Computed values

## Bi2GeSe4 [R3m]
r2SCAN+rVV10 and r2SCAN results
hole polaron mass: 0.57 m_e

## AuGaS$_2$ [No. 43], 197Au Mössbauer spectrum
DFT-r2SCAN results
quadrupole splitting (Au): -4.72 mm/s
field gradient Vzz (Au): -44.3 ×10²¹ V/m²
field gradient's asymmetry (Au): 0.14

## Mg$_{14}$ZnMnO$_{16}$ [No. 47]
DFT-r2SCAN results
slowest magnon speed: 0.36 km/s

## Sr$_6$Ir$_5$O$_{15}$ [No. 155]
DFT-r2SCAN results
net spin moment (with spin-orbit coupling): 0.29 μB per formula unit

## Sc4Pd2PtAu [R-3m], 197Au Mössbauer spectrum
DFT-r2SCAN results
quadrupole splitting (Au): -0.06 mm/s
field gradient Vzz (Au): -0.59 ×10²¹ V/m²
field gradient's asymmetry (Au): 0.00

## BaAlF$_6$ [No. 225]
DFT-r2SCAN results
mean Bader charge (Ba): 1.79 e
mean Bader charge (Al): 2.64 e
mean Bader charge (F): -0.74 e

## chalcopyrite copper aluminum ditelluride, point defect V$_{\mathrm{Al}}^{0}$, Al-rich
r2SCAN+rVV10 results
remark: ends as Cu on Al's site, 4.2 Å from a vacancy of Cu
formation energy: 1.95 eV

## YPdPtAu [Pmmm], 197Au Mössbauer spectrum
DFT-r2SCAN results
quadrupole splitting (Au): -1.49 mm/s
field gradient Vzz (Au): -12.3 ×10²¹ V/m²
field gradient's asymmetry (Au): 0.96

## Ba$_8$Rh$_3$Au$_2$ [No. 12], 197Au Mössbauer spectrum
DFT-r2SCAN results
quadrupole splitting (Au): 0.55 mm/s
field gradient Vzz (Au): 5.03 ×10²¹ V/m²
field gradient's asymmetry (Au): 0.43

## Sr5Zn [C2/m]
DFT-r2SCAN results
mean Bader charge (Sr): 0.43 e
mean Bader charge (Zn): -2.13 e

## Th(NO$_3$)$_2$(OH)$_2$·2H$_2$O [No. 15], p-type conduction
HSE06 + spin-orbit coupling results
remark: The holes are so heavy that they may hop rather than move in bands, which the calculation assumes
highest power factor over relaxation time (300 K): 4.4 ×10¹⁰ W/(m K² s)
highest power factor over relaxation time (600 K): 4.2 ×10¹⁰ W/(m K² s)
highest power factor over relaxation time (900 K): 4.1 ×10¹⁰ W/(m K² s)

## MoSeTe on Bi2Se3
r2SCAN+rVV10 with HSE06 band edges results
remark: unreliable, as it has next to no gap
electron barrier from the lower sheet into the upper: 1.952 eV

## Y2Ir3AuGe4 [P-4m2], 197Au Mössbauer spectrum
DFT-r2SCAN results
quadrupole splitting (Au): 1.24 mm/s
field gradient Vzz (Au): 11.7 ×10²¹ V/m²
field gradient's asymmetry (Au): 0.00

## Fe5NiRh2 [I4/mmm]
r2SCAN + spin-orbit coupling results
orbital moments (spins along c, Rh): 0.062 μB
orbital moments (spins along a, Rh): 0.063 μB

## SmAuAl [No. 62], 197Au Mössbauer spectrum
DFT-r2SCAN results
quadrupole splitting (Au): 1.11 mm/s
field gradient Vzz (Au): 9.25 ×10²¹ V/m²
field gradient's asymmetry (Au): 0.91

## TiVSn [No. 139]
r2SCAN + spin-orbit coupling results
magnetic anisotropy constant: 0.15 MJ/m³
magnetic anisotropy energy: 0.050 meV per magnetic atom

## Ba2Rh3IrGe4 [P-4m2], 193Ir Mössbauer spectrum
DFT-r2SCAN results
quadrupole splitting (Ir): 1.59 mm/s
field gradient Vzz (Ir): 10.3 ×10²¹ V/m²
field gradient's asymmetry (Ir): 0.00

## Cr$_2$(CN$_2$)$_3$ (chromium carbodiimide) [No. 167], at a temperature of 600 K
DFT-r2SCAN results
lattice thermal conductivity within one 100 nm grain (a): 8.1 W/(m K)
lattice thermal conductivity within one 100 nm grain (b): 8.1 W/(m K)
lattice thermal conductivity within one 100 nm grain (c): 8.5 W/(m K)

## V$_2$MoPt [No. 123]
DFT-r2SCAN results
field gradient Vzz (Pt): -16.2 ×10²¹ V/m²
field gradient's asymmetry (Pt): 0.00

## Bi2ZnRhO6 [R3]
DFT-HSE06 results
sizes of the largest moments within atomic spheres (Rh): 0.53 μB

## Fe$_5$Co$_2$ [No. 139]
r2SCAN + spin-orbit coupling results
magnetic anisotropy constant: -0.0012 MJ/m³
magnetic anisotropy energy: -0.0001 meV per magnetic atom

## Cs2MnI2Br4 [I4/mmm]
r2SCAN + spin-orbit coupling results
magnetic anisotropy constant: 1.14 MJ/m³
magnetic anisotropy energy: 2.3 meV per magnetic atom

## SrPt$_2$Ga$_2$ [No. 139]
DFT-r2SCAN results
field gradient Vzz (Pt): -12.5 ×10²¹ V/m²
field gradient's asymmetry (Pt): 0.00

## chalcopyrite LiInSe2 [I-42d]
r2SCAN+rVV10 results
rms displacement along one axis at 0 K (Li): 0.093 Å
rms displacement along one axis at 0 K (In): 0.043 Å
rms displacement along one axis at 0 K (Se): 0.048 Å